First-principles data

Compound, Space group, System, Theory, Remark, Result
Ti2WB2, -, "slab model of the (100) surface, about 9 Å thick (on the ordered crystal's own axes)", DFT-PBEsol, -, electron work function 3.92 eV
Ag3AsSe4, No. 31, -, HLE17, doubtful, orientationally averaged effective hole mass (harmonic average) 1.792 m_0
SnSi3C2Ge2, No. 156, -, DFT-PBEsol, -, elastic modulus C33 264.0 GPa; elastic modulus C44 58.34 GPa; isotropic Poisson ratio (VRH) 0.254; H_V (empirical estimate) 9.319 GPa; polycrystalline longitudinal elastic wave velocity v_l 6.389 km/s; transverse elastic wave velocity in the polycrystal 3.669 km/s
RhNi5In3Sn3, No. 25, "point defect Ga_Sn (next to 3 In, 4 Ni and 2 Rh), 1 in 6", r²SCAN+rVV10, -, density of electronic states g(E) within roughly 0.4 eV on either side of the Fermi level 0.449 states/eV per atom
NiAgSe3, C2/m, "(010) surface, 5.8 Å film", DFT (LDA), -, density of electronic states g(E) within roughly 0.2 eV on either side of the Fermi level 0.344 states/eV per atom
WPd6In, P4/mmm, "neutral W vacancy, 32-atom cell", DFT-r2SCAN, -, density of electronic states g(E) within roughly 0.4 eV on either side of the Fermi level 0.395 states/eV per atom
MgRh4NiIn2, P4/mmm, "neutral Ni vacancy, 32-atom cell, from the pure elements", PET-OMat-S (machine-learned potential), -, formation enthalpy 1.20 eV
Sr3Au2Sn2, No. 12, -, PET-OMat-S (machine-learned potential), -, G_VRH 17.90 GPa; E_Hill 46.37 GPa; isotropic Poisson ratio (VRH) 0.295; polycrystalline longitudinal elastic wave velocity v_l 3.024 km/s; transverse elastic wave velocity in the polycrystal 1.630 km/s; Debye temperature from elastic constants 171.6 K
Cu, -, "point defect Rh_Cu, 1 in 27", DFT-HSE06, doubtful, density of electronic states g(E) within roughly 0.4 eV on either side of the Fermi level 0.196 states/eV per atom
CGe3, No. 59, -, GFN1-xTB (tight binding), -, polycrystalline longitudinal elastic wave velocity v_l 5.562 km/s; transverse elastic wave velocity in the polycrystal 3.046 km/s; Debye temperature from elastic constants 384.8 K
CaYRhGa, No. 38, "point defect Pb_Ga, 25% Pb", DFT-HSE06, -, density of electronic states g(E) within roughly 0.4 eV on either side of the Fermi level 0.583 states/eV per atom
TaNbIn, I4mm, "Sn substituting for In, 1 in 9", DFT-HSE06, -, density of electronic states g(E) within roughly 0.4 eV on either side of the Fermi level 0.530 states/eV per atom